Simulation summary

Task: estimate the RPBE result for cubic V6GaSn(100) [Pm-3].
Answer: adsorption energy of N by RPBE -2.32 eV

Q: What does RPBE give for the (112) surface of MnCo3Ga4 [P4/mmm]?
A: The adsorption energy of N by RPBE is 0.28 eV.

Q: What does RPBE give for orthorhombic ScRh4Si2(410) [Pnma]?
A: The adsorption energy of N by RPBE is -0.14 eV.

Q: What does RPBE give for hexagonal Mg2Cu3Si [P6_3/mmc] (remark: +0.82 eV on another face)?
A: The adsorption energy of N by RPBE is 0.20 eV.

Q: What does RPBE give for tetragonal HfZnGe2(112) [P4/nmm]?
A: The adsorption energy of N by RPBE is -0.04 eV.

Q: What does RPBE give for orthorhombic Pr2Rh5B4(010) [Fmmm]?
A: The adsorption energy of N by RPBE is -1.17 eV.

Q: What does RPBE give for the (001) surface of Lu5Se2S5 [C2/m]?
A: The adsorption energy of N by RPBE is -0.29 eV.

Task: estimate the RPBE result for the (110) surface of Sr6In2O [Fm-3m].
Answer: adsorption energy of N by RPBE -1.00 eV

Q: What does RPBE give for hexagonal BaCu(0001) [P6_3/mmc]?
A: The adsorption energy of N by RPBE is -0.04 eV.

Task: estimate the RPBE result for orthorhombic La2NiRh2 [Cmce] (remark: −0.22 eV on another face).
Answer: adsorption energy of N by RPBE -0.54 eV

Task: estimate the RPBE result for tetragonal Co4Be3Ge [P4/mmm].
Answer: adsorption energy of N by RPBE -1.13 eV

Task: estimate the RPBE result for tetragonal Zr4AlSi [I422].
Answer: adsorption energy of N by RPBE -2.43 eV

Task: estimate the RPBE result for orthorhombic BaAl2Si2(001) [Pnma].
Answer: adsorption energy of N by RPBE -0.73 eV

Q: What does RPBE give for hexagonal DyMn6Ge6(0001) [P6/mmm] (slab: large)?
A: The adsorption energy of N by RPBE is -0.72 eV.

Task: estimate the RPBE result for orthorhombic Tb4HgS2(130) [Cmcm].
Answer: adsorption energy of N by RPBE -2.32 eV

Task: estimate the RPBE result for the (110) surface of Ti3Ge [P42/n].
Answer: adsorption energy of N by RPBE -1.80 eV

Task: estimate the RPBE result for orthorhombic Mn3NiP2(102) [Pmc2_1].
Answer: adsorption energy of N by RPBE -0.19 eV

Task: estimate the RPBE result for hexagonal InZr3N2(10-10) [P6_3/mmc].
Answer: adsorption energy of N by RPBE -1.23 eV

Q: What does RPBE give for the (001) surface of Y6In3O2 [I4/mmm]?
A: The adsorption energy of N by RPBE is -1.21 eV.

Q: What does RPBE give for monoclinic Ba4Ag3In [Pm] (remark: relaxed again to a volume 8% larger than its try's)?
A: The adsorption energy of N by RPBE is -0.11 eV.

Q: What does RPBE give for the (0001) surface of Ba2CuZn [P63/mmc]?
A: The adsorption energy of N by RPBE is -0.28 eV.

Task: estimate the RPBE result for monoclinic Sc3FeGe3(20-1) [C2/m].
Answer: adsorption energy of N by RPBE -0.28 eV

Task: estimate the RPBE result for the (001) surface of ZrSiTe [P4/nmm].
Answer: adsorption energy of N by RPBE 1.88 eV

Q: What does RPBE give for monoclinic Y8P3S4 [C2/m]?
A: The adsorption energy of N by RPBE is -2.32 eV.

Task: estimate the RPBE result for hexagonal TlBi2 [P6/mmm] (remark: +1.77 eV on another face).
Answer: adsorption energy of N by RPBE 1.99 eV

Task: estimate the RPBE result for the (01-12) surface of Sm2Rh3Ge [R-3m].
Answer: adsorption energy of N by RPBE -0.58 eV

Task: estimate the RPBE result for orthorhombic Ca4Zn3Si(001) [Pmm2].
Answer: adsorption energy of N by RPBE -0.73 eV

Q: What does RPBE give for the (010) surface of Hf3CuO [Cmcm]?
A: The adsorption energy of N by RPBE is -2.96 eV.

Q: What does RPBE give for tetragonal Y2Zn7Al(112) [P4mm]?
A: The adsorption energy of N by RPBE is -0.95 eV.

Q: What does RPBE give for orthorhombic LiFe6Ga6(001) [Immm] (slab: large)?
A: The adsorption energy of N by RPBE is 0.10 eV.

Q: What does RPBE give for the (110) surface of Tb5Zn4Tl [P4/mmm]?
A: The adsorption energy of N by RPBE is -0.98 eV.

Task: estimate the RPBE result for the (0001) surface of Hf3SnN2 [P63/mmc].
Answer: adsorption energy of N by RPBE -2.57 eV